Calculated properties

O vacancy with added 2 F near the interface of SiO2 on the polar faces of 4H-SiC, in a-SiO2 0.7 Å from interface 2, the C-face 4H-SiC(000-1)/a-SiO2 interface by DFT-HSE06 (remark: one site in one model; its depth differs with its charge; not checked against measurements) => binding energy (positive if bound) relative to 2 separate atoms of interstitial F 7.3 Å into the 4H-SiC (Fermi level at the CBM of 4H-SiC) 7.21 eV